orthorhombic Cl4 Cu2 K1 Li1 (I222, no. 23)
functional: r2SCAN with spin–orbit coupling
SOC-induced valence-band spin splitting: 0.00 meV
valence-band linear Rashba/Dresselhaus spin-splitting coefficient: 0.06 eV Å
conduction-band spin splitting: 0.00 meV